## LuRu2 in Fd-3m
rMS-RPBEl results
formation energy from the elements: -0.30 eV atom⁻¹